## O migration along the Si⁰–Si²⁺–O path at the Si(001)/SiO$_{2}$ interface under +5.0% strain (model B, entry 33, Si–Si bond length 2.37 Å, Si–O–Si bond angle 143°)
PET-MAD (a learned potential) results
energy change in the hop: 5.18 eV
migration barrier: 5.18 eV